DFT results

Mo (Im-3m), cleavage through a sheet of interstitial H in the (100) plane, 10.07 H per nm² or 1 per primitive cell of the plane, neutral cell, cut between atomic planes 1.58 Å apart by r2SCAN+rVV10 on r2SCAN geometries (remark: may depend on the slab's thickness; r2SCAN probably overstates the clean faces' magnetism) → change in the relaxed work of separation per H atom (its segregation energy from the crystal to the new surface, negative if it embrittles) -1.25 eV, relative change in the relaxed work of separation (from the pure crystal's) -26.3 %
Si (elemental silicon) (#227), (111) cleavage through a layer of interstitial H, 7.8 H atoms/nm² (1 per primitive in-plane cell), charge-neutral supercell, cleaved between atomic layers 2.36 Å apart by r2SCAN+rVV10 on r2SCAN geometries (remark: not checked against measurements; the guests' form in the crystal is probably only metastable) → change in the relaxed work of separation per H atom (its segregation energy from the crystal to the new surface, negative if it embrittles) -2.48 eV, relative change in the relaxed work of separation (from the pure crystal's) -91.1 %, relaxed work of separation (both faces together) 0.303 J/m²